First-principles data

Compound, Case, Theory, Remark, Result
the aqueous cleavage of the Si-H bond of Si(SiH3)F2-H (a cluster model of silicon) by water, "3 further explicit waters, in pure water, associative path", DLPNO-CCSD(T)/CBS//B3LYP-D4 plus ωB97M-V/SMD solvation, this method missed its lab check, "G_rel of the reactant complex (RC) at 25 °C, with the infinitely separated reactants set to zero 23.0 kJ mol⁻¹; ΔG_TS1 vs. isolated reactants (Si–O bond making plus 2 H transfers, T = 25 °C) 63.0 kJ mol⁻¹; ΔG(separated reactants → intermediate adduct) at 25 °C 38.4 kJ mol⁻¹; G(TS2) − G(separated reactants) for the Si–H bond-breaking and H-transfer step at 25 °C 74.6 kJ mol⁻¹; product-complex free energy at 25 °C, referenced to the free reactants -79.8 kJ mol⁻¹"
aqueous oxidation of the Si-C bond of Si(OH)3-CH2SiH3 (a cluster model of SiC or SiCO) by H2SO5, "multi-step oxidation pathway, 3 extra explicit waters, 1 mol L⁻¹ pre-associated etchant", ωB97M-V/SMD//B3LYP-D4, this method missed its lab check, "G_rel of the reactant complex (RC) at 25 °C, with the infinitely separated reactants set to zero 13.8 kJ mol⁻¹; ΔG_TS1 vs. isolated reactants (Si–O bond making plus 2 H transfers, T = 25 °C) 61.1 kJ mol⁻¹; ΔG(separated reactants → intermediate adduct) at 25 °C 56.7 kJ mol⁻¹; product-complex free energy at 25 °C, referenced to the free reactants -306.6 kJ mol⁻¹"
HF attack on a Si(OH)₃-OSiH₃ cluster representing SiO₂ with Si–O bond rupture in aqueous medium, "1 further explicit water, etchant at 1 mol/L, associative path", ωB97M-V/SMD//B3LYP-D4, this method missed its lab check, "G_rel of the reactant complex (RC) at 25 °C, with the infinitely separated reactants set to zero 20.1 kJ mol⁻¹; ΔG_TS1 vs. isolated reactants (Si–F bond making plus 2 H transfers, T = 25 °C) 73.0 kJ mol⁻¹; Gibbs free energy of the first intermediate (adduct) relative to the separated reactants at 25 °C 21.5 kJ mol⁻¹; ΔG‡ of TS2 (2 H transfers) measured from the separated reactants at 25 °C 65.5 kJ mol⁻¹; G(INT2, adduct) − G(separated reactants) at 25 °C 37.4 kJ mol⁻¹; product-complex free energy at 25 °C, referenced to the free reactants 8.5 kJ mol⁻¹"
Si–H bond cleavage in the silicon cluster model Si(SiH₃)F₂-H by OH⁻ in aqueous solution, "with 3 extra explicit water molecules and 1 M etchant, via an associative route", PBE0-D3(BJ)/SMD//B3LYP-D4, this method missed its lab check, "G_rel of the reactant complex (RC) at 25 °C, with the infinitely separated reactants set to zero 36.7 kJ mol⁻¹; ΔG(separated reactants → intermediate adduct) at 25 °C -49.6 kJ mol⁻¹; free energy of the second transition state (Si–H bond breaking with 3 hydrogen transfers) with respect to the isolated reactants at 25 °C 13.0 kJ mol⁻¹; product-complex free energy at 25 °C, referenced to the free reactants -128.7 kJ mol⁻¹"
the aqueous cleavage of the Ge-H bond of GeH(GeH3)2-H (a cluster model of germanium) by HCl, "3 further explicit waters, etchant at 1 mol/L, its parts already together, direct path with no adduct", ωB97M-V/C-PCM//B3LYP-D4, this method missed its lab check, "G_rel of the reactant complex (RC) at 25 °C, with the infinitely separated reactants set to zero 56.9 kJ mol⁻¹; free energy change at 25 °C from the separate reactants to the transition state for Ge-Cl bond making, Ge-H bond breaking and 2 H transfers 121.3 kJ mol⁻¹; product-complex free energy at 25 °C, referenced to the free reactants -4.0 kJ mol⁻¹"
the aqueous oxidation of the Ge-H bond of Ge(GeH3)2(SiH3)-H (a cluster model of SiGe) by HO2⁻, "3 further explicit waters, etchant at 1 mol/L, one-step oxidation", r2SCAN-D4/SMD//B3LYP-D4, this method missed its lab check, "G_rel of the reactant complex (RC) at 25 °C, with the infinitely separated reactants set to zero 14.4 kJ mol⁻¹; Gibbs energy of activation Δ‡G at 25 °C referenced to the separated reactants (Ge–O and H–O bond making, Ge–H and O–O bond breaking) 66.7 kJ mol⁻¹; product-complex free energy at 25 °C, referenced to the free reactants -332.6 kJ mol⁻¹"
H₃PO₄-induced splitting of the Si–N bond in a water-solvated silicon nitride cluster (Si(NH₂)₂(OH)-NHSiH₃), "with 3 extra explicit water molecules and 1 M etchant, via an associative route", r2SCAN-D4/SMD//B3LYP-D4, this method missed its lab check, "G_rel of the reactant complex (RC) at 25 °C, with the infinitely separated reactants set to zero -22.6 kJ mol⁻¹; ΔG_TS1 vs. isolated reactants (Si–O bond making plus 3 H transfers, T = 25 °C) -8.3 kJ mol⁻¹; Gibbs free energy of the first intermediate (adduct) relative to the separated reactants at 25 °C -48.0 kJ mol⁻¹; G_rel of the 2nd TS (H transfer, 25 °C, reference: reactants at infinite separation) -18.8 kJ mol⁻¹; G(INT2, adduct) − G(separated reactants) at 25 °C -48.3 kJ mol⁻¹; Gibbs free energy of TS3 (Si-N bond cleavage) relative to the separated reactants at 25 °C -34.0 kJ mol⁻¹"
H₃PO₄ attack on a Si(OH)₃-OSiH₃ cluster representing SiO₂ with Si–O bond rupture in aqueous medium, "with 3 extra explicit water molecules and 1 M etchant, via an associative route", DLPNO-CCSD(T)/CBS//B3LYP-D4 plus ωB97M-V/SMD solvation, this method missed its lab check, "G_rel of the reactant complex (RC) at 25 °C, with the infinitely separated reactants set to zero 34.7 kJ mol⁻¹; relative Gibbs energy of TS1 (Si-O formation, 25 °C, separated reactants taken as zero) 56.8 kJ mol⁻¹; Gibbs free energy of the first intermediate (adduct) relative to the separated reactants at 25 °C 54.5 kJ mol⁻¹; G(INT2, adduct) − G(separated reactants) at 25 °C 77.1 kJ mol⁻¹; product-complex free energy at 25 °C, referenced to the free reactants 37.8 kJ mol⁻¹"